Task: estimate the r²SCAN+rVV10//rev-vdW-DF2 result for the (311) surface of platinum dialuminide (PtAl₂) (Fm3̄m) (outer planes as cut: Al/Pt/Al/Al at depths of 0.0/0.4/0.9/1.8 Å) (remark: not checked against measurements; the surface reconstructs far from this termination).
Answer: work function φ 4.37 eV

Q: What does r²SCAN on HSE06 geometries give for the Ti vacancy (V_Ti) in tetragonal strontium titanium trioxide (charge -3, spin 1/2, about C1 symmetry, nucleus: Ti with 6 O at 1.86 to 2.06 Å, 1.94 Å from the atom with the most spin) (remark: this charge is never the stable one; some of the distortion may be the host's own)?
A: The ⁴⁷Ti QCC is 27.4 MHz and the net spin within the atom's Voronoi cell is -0.033 electrons.

Task: estimate the r²SCAN+rVV10 result for the etch step (*O)Si(CH3)3 + H2O(g) → *OH + Si(CH3)3(OH)(g) (H2O breaking the last Si-O back bond) on methyl-capped low-cristobalite SiO₂(101) with 2.4 trimethylsiloxyl groups and 2.4 OH per nm² (lateral cell area of 1.63 nm²).
Answer: equilibrium length of the newly formed O-H bond in the optimized product structure 0.97 Å

Task: estimate the r²SCAN-D4/SMD//B3LYP-D4 result for the aqueous cleavage of the Ga-N bond of GaCl2(H2O)-NH2 (a cluster model of GaN) by HF (3 further explicit waters, etchant at 1 mol/L, a path on which the metal first binds the new group) (remark: this method missed its lab check; includes the metal's uptake of water; the metal may hold too few waters).
Answer: G_rel of the reactant complex (RC) at 25 °C, with the infinitely separated reactants set to zero 9.9 kJ/mol, ΔG at 25 °C from the separated reactants to the first transition state (Ga–F bond formation with hydrogen transfer) 27.7 kJ/mol, relative Gibbs energy ΔG of the intermediate (bond uncleaved, incoming non-water group bound to the metal, 25 °C, separated reactants as zero) 1.7 kJ/mol, Gibbs free energy ΔG at 25 °C of the second transition state, in which the Ga–N bond breaks and H is transferred, referenced to infinitely separated reactants 41.2 kJ/mol and Gibbs energy ΔG of the post-reactive complex relative to the reactants at infinite separation (25 °C) -14.1 kJ/mol

Q: What does HSE06 on r²SCAN geometries give for an O atom (neighbours Zn at 1.82 Å (which has 4 O), Ga at 1.82 Å (4 O), Zn at 1.94 Å (4 O); 3.88 Å from the defect) at an O vacancy holding one H (charge -1; as H on metal; the missing O was bonded to 1 In, 2 Ga and 1 Zn; nearest metals Ga at 1.7 Å, Ga at 1.7 Å, Zn at 1.9 Å, In at 2.6 Å and Ga at 3.2 Å) in amorphous 1:3:6 indium-gallium-zinc oxide (remark: such values missed their lab check; a learned potential made the glass; metals trap two of the electrons, and in HSE06 such forms are almost never as stable as charge +1)?
A: The ¹⁷O C_Q is -5.47 MHz and the EFG asymmetry parameter η is 0.60.

Task: estimate the RPBE ΔSCF on r²SCAN+rVV10 geometries result for an O atom (bonded to C, and to Ti of the surface) of intact adsorbed CF3COOH on bare, unpassivated (100) TiN (surface concentration Γ = 0.86 nm⁻²) (remark: not checked against measurements; at best metastable, as a reacted form is lower).
Answer: ΔBE(O 1s) vs. O bonded to C in CF₃COOH(g) (adsorbate-free surface work function Φ added) -5.10 eV

Task: estimate the rev-vdW-DF2//r²SCAN+rVV10 result for the etch reaction 1/2 Ga2O3(s) + 3 CH3COOH(g) → Ga(CH3COO)3(g) + 1.5 H2O(g) of solid Ga₂O₃ (C2/m) (remark: only r2SCAN+rVV10 has a lab check's verdict).
Answer: overall reaction energy per removed atom 0.24 eV

Q: What does PBEsol on r²SCAN+rVV10 geometries give for CaTiO₃ (perovskite, 8 f.u. cell, 4 Hf in place of Ti) (SQS, no configurational averaging, zero stress, space group: P1, pseudocubic axes: a ≤ b ≤ c) (remark: not checked against measurements)?
A: The ⟨Z*aa⟩ of Hf is 5.91 e, the average Born effective charge of Hf along the b axis is 5.98 e, the avg. Hf Born effective charge (BEC, cc component) is 5.94 e, the ⟨Z*aa⟩ of O is -2.77 e, the average Born effective charge of O along the b axis is -2.80 e and the avg. O Born effective charge (BEC, cc component) is -2.80 e.